## NpNa3I7 (Cm, #8)
r2SCAN+rVV10 results
nearest neighbours (Na–I): 2.96 Å
nearest neighbours (Np–I): 3.00 Å

## Eu2Br5 (P2_1/m, #11)
r2SCAN+rVV10 results
nearest neighbours (Eu–Br): 2.91 Å

## MgCr3(SO4)6 (R3)
DFT (r2SCAN) results
nearest neighbours (S–O): 1.44 Å
nearest neighbours (Cr–O): 1.90 Å
nearest neighbours (Mg–O): 2.03 Å

## BeZnGe2As4 (I-4)
DFT (r2SCAN) results
nearest neighbours (Be–As): 2.28 Å
nearest neighbours (Ge–As): 2.43 Å
nearest neighbours (Zn–As): 2.43 Å